Computed values

HSE06+SOC gives the In0.5Ga0.5As–In0.25Al0.75As0.875Sb0.125 heterointerface (substrate: InP(001)) a band offset CBM(second layer) − CBM(first layer) of 0.799 eV, a band offset VBM(first layer) − VBM(second layer) of 0.204 eV, a calculated bandgap of the first layer of 0.652 eV and a calculated bandgap of the second layer of 1.66 eV.
HSE06+SOC predicts that the Si0.9375Sn0.0625–Si heterointerface (substrate: Si0.875Ge0.125(001)) has a band offset CBM(second layer) − CBM(first layer) of -0.0593 eV, a band offset VBM(first layer) − VBM(second layer) of 0.199 eV, a calculated bandgap of the first layer of 0.907 eV and a calculated bandgap of the second layer of 1.05 eV.
HSE06+SOC gives the GaAs0.0625Sb0.9375–AlAs heterointerface (substrate: In0.9625Ga0.0375P(001)) a band offset CBM(second layer) − CBM(first layer) of -0.283 eV, a band offset VBM(first layer) − VBM(second layer) of 1.28 eV, a calculated bandgap of the first layer of 0.671 eV and a calculated bandgap of the second layer of 1.67 eV.
HSE06+SOC predicts that the InAs–In0.1875Al0.5625Ga0.25As0.375Sb0.625 heterointerface (substrate: InP(001)) has a band offset CBM(second layer) − CBM(first layer) of 1.19 eV, a band offset VBM(first layer) − VBM(second layer) of -0.230 eV, a calculated bandgap of the first layer of 0.319 eV and a calculated bandgap of the second layer of 1.28 eV.
a dielectric-dependent hybrid+SOC gives the β-Al0.75In0.25GaO3–β-Al1.5In0.5O3 heterointerface (substrate: β-Al0.75In0.25GaO3(010)) a band offset CBM(second layer) − CBM(first layer) of 0.272 eV, a calculated bandgap of the first layer of 5.55 eV and a calculated bandgap of the second layer of 6.10 eV.
HSE06+SOC predicts that the In0.5Al0.0625Ga0.4375As–Al0.625Ga0.375As0.5Sb0.5 heterointerface (substrate: InP(001)) has a band offset CBM(second layer) − CBM(first layer) of 0.961 eV, a band offset VBM(first layer) − VBM(second layer) of -0.146 eV, a calculated bandgap of the first layer of 0.742 eV and a calculated bandgap of the second layer of 1.56 eV.
HSE06+SOC predicts that the In0.125Ga0.875As0.1875Sb0.8125–Al0.875Ga0.125As0.3125Sb0.6875 heterointerface (substrate: GaSb(001)) has a band offset CBM(second layer) − CBM(first layer) of 0.572 eV, a band offset VBM(first layer) − VBM(second layer) of 0.396 eV, a calculated bandgap of the first layer of 0.355 eV and a calculated bandgap of the second layer of 1.32 eV.
HSE06+SOC gives In0.625Ga0.375As/In0.4375Al0.5Ga0.0625As0.75P0.25 on InP(001) a band offset CBM(second layer) − CBM(first layer) of 0.691 eV, a band offset VBM(first layer) − VBM(second layer) of 0.319 eV, a calculated bandgap of the first layer of 0.536 eV and a calculated bandgap of the second layer of 1.55 eV.